1. AlN(10-10) fully covered with Al–OH and N–H groups (one adsorbate per top-layer Al or N), band of the C-H stretch of CH3 bonded to N (the highest in wavenumber of 3 such; one mode per cell) at the reacting site after the step O-H* + Hf(NMe2)4 → O-Hf(NMe2)3* + HNMe2, lateral cell size 0.9 nm²: rev-vdW-DF2 (remark: the product may have lower forms) mean bond length ⟨r⟩ of the stretching bonds 1.102 angstrom
2. (101) surface of α-cristobalite SiO2 with 4.9 Q³ silanols/nm², band of the O-H stretch of OH bonded to Si (one mode per cell) at the reacting site after the step Hf-O-H* + ZrCl4 → Hf-O-ZrCl3* + HCl (earlier: HfCl4 binds at O-H and loses Cl as HCl, then H2O replaces the grafted group's Cl with OH, releasing HCl (three times)), lateral cell size 1.6 nm²: rev-vdW-DF2 (remark: the product may have lower forms) mean bond length ⟨r⟩ of the stretching bonds 0.974 angstrom
3. dimerized Si(100) slab (2×1 reconstruction, one terminal H per dimer atom), band of the C-C stretch of CH2 bonded to C and Si (mixed with the rock of CH3 bonded to C; wag of CH2 bonded to C and Si; the higher in wavenumber of 2 such; one mode per cell) at the reacting site after the step Si-H* + Si(nPr)Cl3 → Si-Si(nPr)Cl2* + HCl, lateral cell size 1.2 nm²: rev-vdW-DF2 (remark: the product may have lower forms) mean bond length ⟨r⟩ of the stretching bonds 1.536 angstrom
4. a-InGaZnO4 (6.9 OH/nm²), band of the O-H stretch of OH bonded to Ga and In (one mode per cell) at the reacting site before the step O-H* + ZnEt2 → O-ZnEt* + C2H6, lateral cell size 1.2 nm²: rev-vdW-DF2 (remark: one small patch, and a learned potential made the glass) mean bond length ⟨r⟩ of the stretching bonds 0.973 angstrom
5. adsorbate-free Ir(111), band of the symmetric C-H stretch of CH3 bonded to C (the lower in wavenumber of 2 such; one mode per cell) at the reacting site before the step ZnEt* → Zn* + Et* (earlier: ZnEt2 dissociates at its bond to Et), lateral cell size 1.0 nm²: DFT (PBEsol) mean bond length ⟨r⟩ of the stretching bonds 1.111 angstrom
6. β-Si3N4(0001) with 6.0 NH2 and 6.0 NH per nm², band of the symmetric N-H stretch of NH2 bonded to Hf and N (one mode per cell) at the reacting site after the step N-HfCl3* + N2H4 → N-HfCl2(NHNH2)* + HCl (earlier: HfCl4 binds at N-H and loses Cl as HCl), 1.5 nm² cell: r2SCAN+rVV10 (remark: the product may have lower forms) mean bond length ⟨r⟩ of the stretching bonds 1.015 angstrom, interatomic force constant along the bond axis, from the Cartesian Hessian 39.6 eV/Å²
7. TiN(111), with a full layer of O in the places of the next N, and H on one O in three, band of the O-H stretch of OH bonded to three Ti (one mode per cell) at the reacting site before the step O-H* + SiMe3(NMe2) → O-SiMe3* + HNMe2, 0.9 nm² cell: DFT (PBEsol) (remark: an idealized termination) mean bond length ⟨r⟩ of the stretching bonds 0.972 angstrom
8. HfO2(-111) (monoclinic, hydroxylated, terminal OH 2.3/nm², bridging OH 2.3/nm²), band of the C-C stretch of CH bonded to two C and Hf (the lower in wavenumber of 2 such; 2 modes per cell) at the reacting site after the step O-H* + HfCp2Cl2 → O-Hf(C5H5)2Cl* + HCl, lateral cell size 1.3 nm²: DFT (PBEsol) (remark: the product may have lower forms) mean bond length ⟨r⟩ of the stretching bonds 1.418 angstrom
9. bare Ru(0001), band of the symmetric Si-Cl stretch of Cl bonded to Ru and Si (mixed with the Ru-Si stretch of Si bonded to three Cl and Ru; one mode per cell) at the reacting site after the step SiCl4 → SiCl3* + Cl*, 1.0 nm² cell: rev-vdW-DF2 (remark: the product may have lower forms) mean bond length ⟨r⟩ of the stretching bonds 2.200 angstrom
10. sphalerite-type ZnS(110) with a 2:1 mix of molecular and dissociated (SH + H) H2S, totaling one molecule per surface Zn, band of the S-H stretch of weakly hydrogen-bonded SH bonded to Si and Zn (one mode per cell) at the reacting site after the step S-H* + SiMe3(NMe2) → S-SiMe3* + HNMe2, lateral cell size 1.2 nm²: DFT (PBEsol) (remark: the product may have lower forms) mean bond length ⟨r⟩ of the stretching bonds 1.375 angstrom
11. adsorbate-free W(110), band of the symmetric W-O stretch of O bonded to Mo and three W (one mode per cell) at the reacting site after the step MoO2Cl* → MoO2* + Cl* (earlier: MoO2Cl2 dissociates at its bond to Cl), lateral cell size 1.1 nm²: rev-vdW-DF2 (remark: other bonds also changed, which the equation doesn't show; the product may have lower forms) mean bond length ⟨r⟩ of the stretching bonds 2.159 angstrom
12. hydroxylated (001) surface of monoclinic ZrO2 with 7.5 bridging OH groups per nm², band of the symmetric Mo-O stretch of O bonded to Mo and two Zr (mixed with the skeletal bend at Zr bonded to seven O; skeletal bend at Zr bonded to six O; one mode per cell) at the reacting site after the step O-H* + MoO2Cl2 → O-MoO2Cl* + HCl, lateral cell size 1.1 nm²: r2SCAN+rVV10 (remark: the product may have lower forms) mean bond length ⟨r⟩ of the stretching bonds 1.986 angstrom, interatomic force constant along the bond axis, from the Cartesian Hessian 7.9 eV/Å²
13. dimerized Ge(100) slab (2×1 reconstruction, one terminal H per dimer atom), band of the C-H stretch of CH2 bonded to C and N (the higher in wavenumber of 2 such; one mode per cell) at the reacting site after the step Ge-H* + Hf(NEtMe)4 → Ge-NEtMe* + HfH(NEtMe)3, lateral cell size 1.3 nm²: rev-vdW-DF2 (remark: the product may have lower forms) mean bond length ⟨r⟩ of the stretching bonds 1.108 angstrom
14. hydroxylated (0001) surface of hexagonal La2O3 with 10.0 OH groups per square nanometer, band of the O-H stretch of OH bonded to three La (one mode per cell) at the reacting site after the step O-H* + O-HfCl3* → (O)2HfCl2* + HCl (earlier: HfCl4 binds at O-H and loses Cl as HCl), lateral cell size 1.2 nm²: r2SCAN+rVV10 (remark: one of several forms of this termination; the product may have lower forms) mean bond length ⟨r⟩ of the stretching bonds 0.962 angstrom, interatomic force constant along the bond axis, from the Cartesian Hessian 50.1 eV/Å²
15. adsorbate-free Ag(111), band of the antisymmetric Ag-N stretch of N bonded to two Ag and two C (mixed with the torsion of CH3 bonded to N; skeletal bend at N bonded to two Ag and two C; one mode per cell) at the reacting site after the step SiMe3(NMe2) → SiMe3* + NMe2*, lateral cell size 1.2 nm²: rev-vdW-DF2 (remark: the product may have lower forms) mean bond length ⟨r⟩ of the stretching bonds 2.291 angstrom
16. adsorbate-free Si0.5Ge0.5(001)-2×1, band of the symmetric Si-H stretch of SiH2 bonded to two Si (one mode per cell) at the reacting site after the step Si2H6(g) → Si2H5* + H* (at the two atoms of one dimer (bare Si and bare Si)), lateral cell size 2.5 nm²: DFT (PBEsol) (remark: the product may have lower forms) mean bond length ⟨r⟩ of the stretching bonds 1.503 angstrom